When the (100) surface of CdHg4Se2Te3 (I-4m2) (4.5 Å film) is calculated with PBEsol, the calculated smallest direct gap is 1.094 eV.
When a neutral Hg-on-Cd antisite (site 4 of 4) in trigonal ordered Mg0.125Cd0.5Hg0.375S (P3m1) (48-atom cell, from the pure elements) is calculated with SCAN (remark: doubtful: it includes the strain energy of another functional's geometry), the defect formation energy is 1.24 eV.